Computed values

transition-state theory on r2SCAN+rVV10 (no better than guessing on published processes) run on amorphous WO3 with 4.1 OH per nm² (a model of tungsten's native oxide) versus methylated amorphous SiO2 (a model of SiOCH), with 2.8 Si-CH3 and 1.4 OH per nm², initial uptake of bis(ethylcyclopentadienyl)ruthenium after the inhibitor trimethoxy(propyl)silane (100 Pa; a full layer wherever it stays), precursor at 10 Pa (remark: this method missed its lab check on sticking probabilities; first steps on ideal surfaces, not a film's selectivity; one patch of a glass that a learned potential made; the slab may have a lower form; this approach missed its lab check on selectivity; uptake on SiOCH may be too high; uptake on oxidised W is rough) finished: log₁₀ of the uptake selectivity ratio, oxidized W over SiOCH, at 250 °C = -11.7, log₁₀ of the uptake selectivity ratio, oxidized W over SiOCH, at 350 °C = -10.7